Formula; Case; Functional; Remark; Result
bare Al(111); "reaction W(CO)5* → W(CO)4* + CO* (further dissociation; following W(CO)6 → W(CO)5* + CO*; the grafted W is bonded to three Al of the surface), 1.10 nm² cell"; RPBE//r2SCAN+rVV10; not checked against measurements; "E_act 0.69 eV; backward reaction barrier 0.04 eV"
densified glassy SiO₂; reaction Si-O + H2 → Si-H + H-O of one molecule with one Si-O bond, at the bond site of the lowest-energy saddle point identified; r2SCAN+rVV10; "barely checked against measurements; the glass is a bond-switching model; probably about 0.2 eV too low, to judge by coupled cluster on molecules"; E_act with respect to the molecule's most favorable state next to the bond 1.68 eV
Ge(001)-(2×1):H; "reaction SiH3CH3(g) + H* → SiH2CH3* + H2(g) (exchange with a surface group; the two bonds swap partners) at a surface Ge atom, 2.56 nm² surface cell"; ωB97M-V//r2SCAN+rVV10; not checked against measurements; "energy barrier measured from the adsorbed state 2.66 eV; relative energy of the transition state (zero = separated reactants) 2.32 eV; reverse activation energy from the adsorbed products 2.64 eV; overall activation energy, largest rise from any state to a later one, with desorption included 2.66 eV"
GaF₃(01-12) surface at its five-coordinated site; ligand transfer F* + Hhfac → hfac* + HF, which hands hfac to a top Ga atom (originally bonded to 5 F), 2.01 nm² surface cell; rev-vdW-DF2//r2SCAN+rVV10; "r2SCAN+rVV10 missed its lab check on barriers; a lower path may exist"; "energy barrier from the adsorbed state 1.66 eV; apparent activation barrier relative to the separated reactants 0.37 eV; reverse activation energy from the adsorbed products 1.11 eV"
Si(100)-(2×1), with one Br on each dimer atom; "etch step (*Si)2SiBr2 + HF(g) → (*Si)SiBr2F + *SiH (HF breaking the Si-Si back bond; once the site has reacted with 1 Br2), 1.18 nm² cell"; HSE06-D3(BJ)//r2SCAN+rVV10; "r2SCAN+rVV10 missed its lab check on barriers; includes the strain of a crowded layer; one ligand starts as a bridge to another atom"; "activation energy Ea with respect to the adsorbed reactant state 1.91 eV; transition state energy ETS referenced to the free reactants 1.72 eV; ΔE‡_rev 2.25 eV"
NH₂/NH-terminated β-Si₃N₄(10-10) (4.5 NH₂/nm², 4.5 NH/nm²); "etch step (*N)2Si(OH)2 + H2O(g) → (*N)Si(OH)3 + *NH (H2O breaking the Si-N back bond; once the site has reacted with 1 H2O), 1.32 nm² surface cell"; HSE06-D3(BJ)//r2SCAN+rVV10 with a CCSD(T) cluster correction; "r2SCAN+rVV10 missed its lab check on barriers; a lower path may exist"; "activation energy Ea with respect to the adsorbed reactant state 2.50 eV; transition state energy ETS referenced to the free reactants 1.90 eV; ΔE‡_rev 2.07 eV"
otherwise H-covered AlN(0001) surface; "reaction H2O(g) + C2H5* → OH* + C2H6(g) (exchange with a surface group; the molecule's H atom bonds to the surface group's C atom, and the rest of the molecule stays on the surface) at a surface Al atom, H on three top atoms in four, a neighbouring Al bears H, 1.00 nm² cell"; rev-vdW-DF2//r2SCAN+rVV10; "not checked against measurements; the surface rearranged as it relaxed"; "reaction barrier with respect to the adsorbed initial state 0.97 eV; transition state energy ETS referenced to the non-interacting reactants -0.99 eV; reverse activation energy relative to the adsorbed products 1.20 eV"
Si0.5Ge0.5(100)-(2×1), with one H on each dimer atom; etch step (*Ge)2(*GeH)Si(OH) + H2O(g) → (*Ge)2Si(OH)2 + *GeH2 (H2O breaking the Si-Ge dimer bond), at the Si that starts bonded to O at 1.66, Ge at 2.39, Ge at 2.39 and Ge at 2.46 Å, whose 2.46 Å bond breaks, 1.22 nm² cell; r2SCAN+rVV10; "this method missed its lab check on barriers; one random arrangement of the alloy"; activation energy Ea with respect to the adsorbed reactant state 1.23 eV
GaAs(100)-(2×2), ending in As dimers with one H each; etch step *AsH + HI(g) → I (on 2 Ga) + *AsH-H (HI splitting its H-I bond), 1.28 nm² cell; HSE06-D3(BJ)//r2SCAN+rVV10; not checked against measurements; "energy barrier from the adsorbed state 0.71 eV; apparent activation barrier relative to the separated reactants 0.17 eV; backward reaction barrier 1.21 eV; effective barrier, defined as the largest rise from any state to a later state 0.71 eV"
bare anatase TiO₂(101) slab; "etch step *OH + *OH → *O + H2O(g) (H2O forming from OH and a neighbouring OH; once the site has reacted with 2 HBr), 1.16 nm² surface cell"; r2SCAN+rVV10; "not checked against measurements; the initial surface may have a lower form"; "forward barrier height ΔE‡ 0.84 eV; reverse activation energy relative to the adsorbed products 0.33 eV"
Ge(001)-(2×1) with no spectator adsorbates around the reaction site; reaction CH3* + H* → CH4(g) (recombinative desorption) at facing atoms of two dimer rows (Ge-CH3 and Sn-H), 2.56 nm² surface cell; RPBE//r2SCAN+rVV10; r2SCAN+rVV10 missed its lab check on barriers; "E_act 1.76 eV; reverse activation energy from the adsorbed products 2.05 eV"
hydroxylated monoclinic HfO2(-111), with 2.3 terminal OH and 2.3 bridging OH per nm²; "reaction O-H* + Cu(hfac)(vtms) → O-Cu(vtms)* + Hhfac (first ligand exchange; vtms = vinyltrimethylsilane), 1.31 nm² cell"; RPBE//r2SCAN+rVV10; "r2SCAN+rVV10 missed its lab check on barriers; a higher saddle may lie on the way; a lower path may exist; other bonds change too"; energy barrier measured from the adsorbed state 1.43 eV
Mo(110), with half a layer of O in threefold hollows (2×1); reaction SiH3(NiPr2) → SiH3* + NiPr2* (dissociative adsorption), 1.12 nm² cell; r2SCAN+rVV10; "this method missed its lab check on barriers; a barrierless path may exist; a lower path may exist"; "energy barrier measured from the adsorbed state 1.19 eV; relative energy of the transition state (zero = separated reactants) 0.48 eV; backward reaction barrier 0.86 eV; energetic span of the reaction path (largest rise from any state to a later one) 1.19 eV"
otherwise adsorbate-free GaP(110); "reaction AsH3(g) + CH3* → AsH2* + CH4(g) (exchange with a surface group; the molecule's H atom bonds to the surface group's C atom, and the rest of the molecule stays on the surface) at a surface Ga atom, H on an adjacent P atom, 1.25 nm² surface cell"; rev-vdW-DF2//r2SCAN+rVV10; not checked against measurements; "reaction barrier with respect to the adsorbed initial state 1.01 eV; transition state energy ETS referenced to the non-interacting reactants 0.34 eV; reverse activation energy relative to the adsorbed products 1.40 eV"
otherwise adsorbate-free GaN(11-20) surface; "reaction H2(g) + C2H5* → H* + C2H6(g) (exchange with a surface group; the molecule's H atom bonds to the surface group's C atom, and the rest of the molecule stays on the surface) at a surface Ga atom, H on an adjacent N, 1.14 nm² surface cell"; r2SCAN+rVV10; not checked against measurements; "energy barrier measured from the adsorbed state 1.07 eV; relative energy of the transition state (zero = separated reactants) 0.88 eV; reverse activation energy from the adsorbed products 1.05 eV; overall activation energy, largest rise from any state to a later one, with desorption included 1.07 eV"
clean AlAs(001) in its c(4×4)-β reconstruction; reaction PH2C(CH3)3(g) → PHC(CH3)3* + H* (dissociative adsorption) at the two atoms of one dimer (bare As and bare As), centre dimer within its dimer block, A = 1.28 nm²; rev-vdW-DF2//r2SCAN+rVV10; r2SCAN+rVV10 missed its lab check on barriers; "reaction barrier with respect to the adsorbed initial state 1.77 eV; transition state energy ETS referenced to the non-interacting reactants 1.36 eV; overall reaction barrier, taken as the largest uphill energy difference from any earlier to any later state 1.77 eV"
silicon (amorphous, hydrogenated, 10 at.% H, cell formula H₁₂Si₁₀₈); reaction Si-Si + HCl → Si-Cl + H-Si of one molecule with one Si-Si bond, Si bonded to 4 Si is attacked and Si bonded to 4 Si leaves, its back bonds at 62°, 111° and 138° to the one 2.29 Å bond chosen for a low TS; rev-vdW-DF2 on r2SCAN+rVV10 geometries; "barely checked against measurements; a learned potential made the glass; probably about 0.2 eV too low, to judge by coupled cluster on molecules; the attacked bond doesn't fully break"; E_act with respect to the molecule's most favorable state next to the bond 0.07 eV
F-terminated α-Al₂O₃(0001) (10.2 F/nm²); ligand transfer F* + HCOOH → HCOO* + HF, which hands HCOO to a top Al atom (originally bonded to 2 O and 2 F), 1.37 nm² surface cell; r2SCAN+rVV10; "this method missed its lab check on barriers; a lower path may exist; the starting site has a lower form"; "energy barrier from the adsorbed state 1.23 eV; apparent activation barrier relative to the separated reactants -0.50 eV; reverse activation energy from the adsorbed products 0.89 eV; overall energy barrier, desorption included (largest energy rise from any state to any later state) 1.36 eV"
NiCl₂ (10-14); ligand transfer Cl* + Sn(acac)2 → acac* + SnCl(acac), which hands acac to a top Ni atom (originally bonded to 5 Cl), 1.44 nm² surface cell; HSE06-D3(BJ)//r2SCAN+rVV10; "r2SCAN+rVV10 missed its lab check on barriers; a lower path may exist; crowded by its periodic images; no saddle was found; the barrier may be largely the molecule's release from another site"; energy barrier from the adsorbed state 1.25 eV
bare monoclinic ZrO2(001); etch step CF4(g) → CF3 (on 1 O and 1 Zr) + F (on 2 Zr) (CF4 breaking its C-F bond), 1.07 nm² cell; rev-vdW-DF2//r2SCAN+rVV10; "not checked against measurements; the surface is metastable, as it has a lower form"; "activation energy Ea with respect to the adsorbed reactant state 1.42 eV; transition state energy ETS referenced to the free reactants 1.20 eV; ΔE‡_rev 4.03 eV; overall Ea (max. rise from any state to a later state) 1.42 eV"
otherwise adsorbate-free GaSb(110) surface; reaction H* + H* → H2(g) (recombinative desorption) at two bonded surface atoms (Ga-H and Sb-H), 1.58 nm² surface cell; rev-vdW-DF2//r2SCAN+rVV10; r2SCAN+rVV10 missed its lab check on barriers; "E_act 1.04 eV; reverse activation energy from the adsorbed products 1.27 eV"
hydroxylated rutile SnO2(110), with 4.7 terminal OH and 4.7 bridging OH per nm²; reaction O-H* + SnMe(NMe2)3 → O-Sn(NMe2)3* + CH4 (first ligand exchange), 1.29 nm² cell; rev-vdW-DF2//r2SCAN+rVV10; "r2SCAN+rVV10 missed its lab check on barriers; a barrierless path may exist; a lower path may exist; charge probably enters the slab's conduction band, so it's sensitive to the k-mesh and method; sensitive to the slab's thickness"; "energy barrier measured from the adsorbed state 1.41 eV; overall activation energy, largest rise from any state to a later one, with desorption included 1.41 eV"
amorphous HfSiO4; reaction Si-O + NH3 → Si-NH2 + H-O of one molecule with one Si-O bond, at one 1.59 Å bond picked as typical, with the attacked Si bonded to 4 O, and the leaving O to 1 Si and 1 Hf at an angle of 157° to the bond; rev-vdW-DF2 on r2SCAN+rVV10 geometries; "barely checked against measurements; a learned potential made the glass; other bonds change too; probably about 0.2 eV too low, to judge by coupled cluster on molecules; the search is unsure in glasses with a metal; includes the molecule's move from another atom, where it may react more easily; the attacked bond doesn't fully break; a higher saddle may lie on the way"; E_act with respect to the molecule's most favorable state next to the bond 3.06 eV